Simulation summary

Task: estimate the PBE result for As substituting for Si (As_Si) in orthorhombic ordered TiSi₀.₅Ge₀.₅ (Pmmm, #47) (1 out of 8).
Answer: substitutional energy -0.34 eV

Task: estimate the PBEsol result for Ta substituting for Hf (Ta_Hf) in rhombohedral Hf₂CO (R3̄m, #166) (1 out of 14).
Answer: substitutional energy 1.40 eV

Q: What does rSCAN give for Au substituting for Ir (Au_Ir) in cubic Mo₃Ir (Pm3̄n, #223) (1 out of 8) (remark: doubtful: it includes the strain energy of another functional's geometry)?
A: The substitutional energy is 1.27 eV.

Task: estimate the vdW-DF result for S substituting for P (S_P) in rhombohedral Zn₂PBr (R3m, #160) (+1% biaxial strain in the (0001) plane (indexed on the ordered cell), 1 in 7) (remark: doubtful: it includes the strain energy of another functional's geometry).
Answer: substitutional energy -0.33 eV

Q: What does BLYP give for Pb substituting for Al (Pb_Al) (next to 4 Ag and 8 Al) in orthorhombic AgAl₃ (Cmmm, #65) (1 out of 24) (remark: doubtful: it includes the strain energy of another functional's geometry)?
A: The substitutional energy is 1.35 eV.

Q: What does PBEsol give for Sb substituting for Pb (Sb_Pb) (site 1 of 3) in monoclinic ordered PbS₀.₂Se₀.₈ (C2/m, #12) (1 out of 15)?
A: The substitutional energy is 1.15 eV.

Task: estimate the PBEsol result for Cs substituting for K (Cs_K) in trigonal K₃B₂Nb₃O₁₂ (P31m, #157) (1 out of 6).
Answer: substitutional energy 0.32 eV

Task: estimate the r2SCAN result for Ag substituting for Pt (Ag_Pt) (11-fold site) in trigonal Pt₂Si (diplatinum silicide) (P31m, #157) (1 out of 18) (remark: doubtful: it includes the strain energy of another functional's geometry).
Answer: substitutional energy 0.40 eV

Task: estimate the LDA result for Ge substituting for Si (Ge_Si) (next to 1 Mo, 5 Si and 4 W) in orthorhombic ordered W₀.₇₅Mo₀.₂₅Si₂ (Pmmm, #47) (1 out of 16) (remark: doubtful: it includes the strain energy of another functional's geometry).
Answer: substitutional energy 0.72 eV

Task: estimate the PBEsol result for Cd substituting for Al (Cd_Al) (next to 8 Al and 4 Nb) in tetragonal TiNbAl₆ (P4/mmm, #123) (1 out of 24).
Answer: substitutional energy 1.28 eV

Task: estimate the PET-OMat-S (machine-learned potential) result for As substituting for S (As_S) (site 1 of 2) in monoclinic Cd₃SSe₂ (Cm, #8) (1 out of 6).
Answer: substitutional energy 1.69 eV

Task: estimate the PBE result for Te substituting for S (Te_S) (site 3 of 3) in trigonal HfSSe (P3m1, #156) (1 out of 12) (remark: doubtful: it includes the strain energy of another functional's geometry).
Answer: substitutional energy 1.16 eV

Q: What does PBE give for Br substituting for Se (Br_Se) in a sheet of ordered AlSe₀.₅S₀.₅ (1 out of 9)?
A: The substitutional energy is 1.11 eV.

Q: What does rev-vdW-DF2 give for Hf substituting for Sb (Hf_Sb) in rhombohedral BiSbSeTe₂ (R3m, #160) (1 out of 7) (remark: doubtful)?
A: The substitutional energy is -1.79 eV.

Task: estimate the SevenNet-0 (machine-learned potential) result for Ta substituting for W (Ta_W) (site 2 of 2) in hexagonal WN (tungsten mononitride) (P6₃/mmc, #194) (1 out of 16).
Answer: substitutional energy -1.24 eV

Task: estimate the PBEsol result for Ca substituting for Sr (Ca_Sr) in tetragonal ordered SrHf₀.₅Zr₀.₅O₃ (I4/m, #87) (1 out of 6).
Answer: substitutional energy 0.30 eV

Q: What does PBEsol give for Ga substituting for Al (Ga_Al) in β-nickel monoaluminide (1 out of 16)?
A: The substitutional energy is 0.51 eV.

Task: estimate the PBEsol result for Si substituting for N (Si_N) (site 3 of 8) in monoclinic Ga₃V₃N₈ (Pm, #6) (1 out of 16).
Answer: substitutional energy 1.58 eV

Task: estimate the LDA result for Sn substituting for Bi (Sn_Bi) in rhombohedral InCo₃BiS₂ (R3̄m, #166) (1 out of 4) (remark: doubtful: it includes the strain energy of another functional's geometry).
Answer: substitutional energy -0.84 eV

Q: What does PBEsol give for N substituting for O (N_O) in tetragonal Na₂MoO₄ (disodium molybdate) (I4₁/amd, #141) (1 out of 16)?
A: The substitutional energy is 5.26 eV.

Q: What does r2SCAN give for Pb substituting for In (Pb_In) (site 1 of 5) in trigonal In₅AlAs₆ (P3m1, #156) (1 out of 15) (remark: doubtful: it includes the strain energy of another functional's geometry)?
A: The substitutional energy is 1.47 eV.

Task: estimate the MACE-MPA-0 (machine-learned potential) result for Se substituting for As in InAlPAs (R3m) (1 in 7).
Answer: substitutional energy -0.27 eV

Q: What does PBEsol give for Li substituting for Na (Li_Na) in tetragonal Na₂Ti₂Sb₂O (I4/mmm, #139) (1 out of 10)?
A: The substitutional energy is -0.21 eV.

Task: estimate the PBE+D3(BJ) result for N substituting for S (N_S) in trigonal ordered GaTe₀.₂₅Se₀.₅S₀.₂₅ (P3m1, #156) (1 out of 4).
Answer: substitutional energy 2.39 eV